Calculated properties

[r2SCAN+rVV10 with HSE06 band edges] ScAlN2(110) (Pmc21) [wurtzite (10-10)]/GeAsSe(001) (Pnna) interface, fit 2: valence band offset (ScAlN2 relative to GeAsSe) = 0.286 eV, conduction band offset (ScAlN2 relative to GeAsSe) = 2.22 eV
[r2SCAN+rVV10 with HSE06 band edges] Mo(110) on CaO(110) (rock salt structure): Schottky barrier Φn = 1.63 eV